ωB97M-V//ωB97X-D3(BJ) gives the gas-phase dissociation Ga(OMe)3⁻ → Ga(OMe)2 + OCH3⁻ (remark: not checked against measurements) a dissociation energy (T = 0 K) of 2.91 eV.

ωB97M-V//ωB97X-D3(BJ) gives the dissociation of gas-phase Li(OH)⁻ into Li and OH⁻ (remark: not checked against measurements; more diffuse functions might bind the anion more) a dissociation energy (T = 0 K) of 2.75 eV.